We ran DFT-HSE06 on In substituting for Sn in rutile tin dioxide (charge 0, spin 1/2, about Cs symmetry, nucleus: Sn with 6 O at 2.06 to 2.08 Å, 4.78 Å from the atom with the most spin, mean of 2 alike) (remark: the isotropic part lacks core polarization) and found that its isotropic ¹¹⁹Sn hyperfine coupling a is 17.1 MHz and its axial ¹¹⁹Sn hyperfine coupling b (A∥ = a + 2b) is -0.86 MHz.